Simulation summary

Formula & Case & Theory & Remark & QCC C_Q for In-115 [MHz] & Electric-field-gradient (EFG) asymmetry η \\
\hline
amorphous indium-zinc oxide (2:1 In:Zn) & In atom (with a share of the trapped electrons; neighbours O at 2.13, 2.17 and 2.25 Å; nearest metal Zn at 2.65 Å; 4.25 Å from the defect) at interstitial H (charge -1; as a hydroxyl; nearest metals Zn at 2.4 Å, Zn at 2.5 Å, Zn at 2.5 Å, Zn at 2.6 Å and In at 3.0 Å) & r2SCAN & such values missed their lab check, which had only other elements; a learned potential made the glass; it may ionize in a larger cell; metals trap two of the electrons, and in HSE06 such forms are almost never as stable as charge +1; the sign means little, as η is near 1 & 272 & 0.87 \\